Calculated properties

The (001) face of La2GaTe (lanthanum gallium telluride) (Cmcm) (8.7 Å slab) was studied in r²SCAN+SOC, where its computed electronic band gap equals 0.0 eV.
Rb2NaIrCl6 (P-3m1) was studied in r²SCAN, where its average volume per atom equals 28 Å³ per atom.
The (0001) face of Ta3Te4 (tantalum telluride) (P6_3/m) (7.1 Å slab) was studied in HSE, where its electron work function equals 4.8 eV.
A neutral Se vacancy (site 4 of 4) in TaPt3S4Se4 (P3m1) (36-atom cell) was studied in r²SCAN+SOC, where its D(E) averaged from about 0.4 eV below to about 0.4 eV above EF equals 0.293 states/eV per atom.
Hf9Ti3Ga4N2 (I4mm) was studied in GGA-PBEsol, where its average volume per atom equals 17 Å³ per atom.
The Rb_Cs defect in Cs2InF5 (cesium indium fluoride) (P4/mmm) (sublattice concentration 1/8) was studied in r²SCAN+D4, where its computed maximum gap around the Fermi energy equals 5.909 eV and its computed HOMO-LUMO gap equals 5.909 eV.
A (11-20)-oriented film of V2AlC (vanadium aluminum carbide) (thickness: approx. 7 Å, indexing: ordered cell, substitution: Si for outermost Al) was studied in HISS, where its D(E) averaged from about 0.2 eV below to about 0.2 eV above EF equals 0.287 states/eV per atom.
The neutral Cu_i defect in SnSi7C2Ge6 (Imm2) (32-atom simulation cell, with respect to the elemental phases) was studied in SevenNet-0 (machine-learned potential) (remark: doubtful: it relaxed to a cell whose proportions differ from the given one's by over 8%), where its E_f equals 0.8 eV.
Within rSCAN, a neutral Mo vacancy (next to 3 S and 3 Se) in Mo2SSe2Te (P3m1) (24-atom cell) (remark: doubtful: the moment doesn't fit the electron count, so bands are partly filled on this k-mesh) is found to have a M_tot per cell of 1.873 μ_B and a largest on-site spin moment of 0.343 μ_B.
Within rev-vdW-DF2, Ag3AsO4 (P-43n) is found to have a D(E) averaged from about 0.4 eV below to about 0.4 eV above EF of 0.283 states/eV per atom.
The (110) face of Cs2InCrI6 (cesium indium chromium iodide) (Fm-3m) (12.5 Å slab) was studied in HISS (remark: not the ground state; doubtful: the k-mesh, or the interpolation on it, may be too coarse), where its conduction band minimum below the vacuum level equals 5.4 eV.
Within LDA+U, Cu2HgSnTe4 (I-42m) is found to have a computed HOMO-LUMO gap of 0.000 eV.
Within GGA-PBEsol, Si substituting for Ge in Mn2PtGe (P4/mmm) (1 in 8) is found to have a D(E) averaged from about 0.4 eV below to about 0.4 eV above EF of 0.692 states/eV per atom, a spin polarization around the Fermi energy of -14.84 %, a M_tot per cell of 39.5 μ_B and a largest on-site spin moment of 2.567 μ_B.
Within PET-MAD-S 1.6 (machine-learned potential), the Pd-Ag compound Pd5Ag4 (I4/mmm) is found to have a lowest ω_opt(Γ) (< 0 if imaginary) of 97.45 cm-1.
Within GGA-PBEsol, the neutral V_Sc defect (6-fold site) in MgSc4ZnO8 (magnesium scandium zinc oxide) (R3m) (28-atom simulation cell, with respect to the elemental phases) is found to have an E_f of 13.2 eV.
The (010) face of Rh-Ni-Al compound Rh6NiAl5 (Cmmm) (18.8 Å slab) was studied in HSE, where its computed electronic band gap equals 0.0 eV.
The Ni_Ru defect in WC-type RuB (sublattice concentration 1/18) was studied in r²SCAN, where its substitution energy equals 1.4 eV.
The Ge_Mg defect in MgTa2O6 (magnesium tantalum oxide) (P4_2/mnm) (sublattice concentration 1/4) was studied in r²SCAN+rVV10, where its substitution energy equals 5.4 eV.
Na6H2Cl3F (Cm) was studied in GGA-PBEsol (remark: doubtful), where its mh* (harmonic average over directions) equals 2.236 m₀.
Within PBEsol+DMFT, the neutral V_B defect in Cr2CoB2 (chromium cobalt boride) (P4/mbm) (periodic cell with 40 atoms) is found to have a largest long-lived d-shell local moment in the paramagnetic state of 0.676 μ_B and a max. instantaneous d moment of 2.022 μ_B.
The (100) face of BaSnNb2O8 (barium tin niobium oxide) (C2/m) (13.5 Å slab) was studied in HSE03, where its computed electronic band gap equals 2.6 eV.
Within GGA-PBEsol, a neutral Sn vacancy (site 1 of 2) in ScCoSn4 (Fmmm) (24-atom cell, from the pure elements) is found to have an E_f of 1.5 eV.
Within MS2, the (10-10) surface of GaBiTe2 (R-3m) (7.6 Å film) is found to have an ionization potential of 4.7 eV.
Within r²SCAN, Sb substituting for Se (site 2 of 3) in a sheet of PtSSe (1 in 9) is found to have a computed maximum gap around the Fermi energy of 1.065 eV and a computed HOMO-LUMO gap of 0.000 eV.
Na4C4PN3 (Fmm2) was studied in optB88-vdW (remark: doubtful: it includes the strain energy of another functional's geometry), where its E_form equals -0.1 eV atom⁻¹.
Within sX-LDA, a neutral Se interstitial in Al2Se5 (C2/m) (35-atom cell) is found to have a computed maximum gap around the Fermi energy of 1.037 eV and a computed HOMO-LUMO gap of 1.037 eV.
Within r²SCAN+SOC, the Ta-Ru-Pt compound Ta5Ru6Pt (Immm) is found to have a computed electronic band gap of 0.0 eV.
The neutral V_Ti defect in HfWTi2O8 (hafnium tungsten titanium oxide) (C222) (periodic cell with 36 atoms) was studied in GGA-PBEsol, where its D(E) averaged from about 0.4 eV below to about 0.4 eV above EF equals 0.387 states/eV per atom, its spin polarization around the Fermi energy equals 9.37 %, its M_tot per cell equals 0.534 μ_B and its largest on-site spin moment equals 0.139 μ_B.
Within r²SCAN, the (110) face of BaSr2CrF8 (barium strontium chromium fluoride) (P-1) (7.1 Å slab) is found to have an ionization potential of 4.8 eV.
TiV4Pt5 (P4/mmm) was studied in GGA-PBEsol, where its computed electronic band gap equals 0.0 eV.
The (100) face of Sr-Pd-Ga compound Sr2Pd2Ga (Immm) (8.6 Å slab) was studied in DFT-LDA, where its electron work function equals 2.5 eV.
Within r²SCAN, the H_C defect (site 1 of 3) in Hf3Zr2C3N2 (Cm) (sublattice concentration 1/9) is found to have a unit cell dimension a of 5.655 Å, a b of 3.264 Å, a lattice parameter c of 13.49 Å, a mean distance between the dopant and its 6 nearest neighbours of 2.404 Å and a volume change per atom of -0.248 %.